Computed values

Within DFT (PBEsol), the band of the Si-O stretch of OH bonded to Si (mixed with the motion of the slab's own bonds; bend of OH bonded to Ge; 6 modes per cell) at the reacting site before the step Ge-O-H* + HfCl4 → Ge-O-HfCl3* + HCl (earlier: GeCl4 binds at O-H and loses Cl as HCl, then H2O replaces the grafted group's Cl with OH, releasing HCl (three times)) on α-cristobalite SiO2(101) with 4.9 single silanols per nm² (1.6 nm² cell) (remark: such values missed their lab check in r2SCAN+rVV10) is found to have an intensity-weighted mean harmonic frequency of 907 cm⁻¹.